1. Ho2Pt3Al9 [Cmcm]: DFT-r2SCAN formation enthalpy -0.91 eV per atom
2. MgZr3N [P3m1, #156]: DFT-r2SCAN formation enthalpy -0.75 eV per atom
3. Ge2Si2O7 [C2, #5]: DFT-r2SCAN formation enthalpy -2.20 eV per atom
4. ordered inverse spinel zinc orthostannate [P4_122, #91]: DFT-r2SCAN formation enthalpy -1.73 eV per atom
5. MnFeCoPt [F-43m]: DFT-r2SCAN formation enthalpy -0.33 eV per atom
6. Ti2Ta4Ge2C3N [R-3m, #166]: DFT-r2SCAN formation enthalpy -0.83 eV per atom
7. HfNF [P2_1/c, #14]: DFT-r2SCAN formation enthalpy -2.87 eV per atom
8. In3SnO6 [R-3, #148]: DFT-r2SCAN formation enthalpy -1.70 eV per atom
9. TaW2B6 [R-3m, #166]: DFT-r2SCAN formation enthalpy -0.44 eV per atom
10. Ti4Cu2O [Fd-3m]: DFT-r2SCAN formation enthalpy -0.97 eV per atom
11. DyRu2Si2 [I4/mmm, #139]: DFT-r2SCAN formation enthalpy -0.98 eV per atom
12. TiNi3PtAl [I4/mmm]: DFT-r2SCAN formation enthalpy -0.65 eV per atom